At the r2SCAN level, La2TiIr4Ga3 in P-4m2 shows a mean Bader basin volume (La) of 20.7 Å³, a mean Bader basin volume (Ti) of 11.1 Å³, a mean Bader basin volume (Ir) of 24.3 Å³ and a mean Bader basin volume (Ga) of 13.8 Å³.
According to r2SCAN+U, Cr2TeO6 in P4_2/mnm has a mean Bader basin volume (Cr) of 7.7 Å³, a mean Bader basin volume (Te) of 8.5 Å³ and a mean Bader basin volume (O) of 11.7 Å³.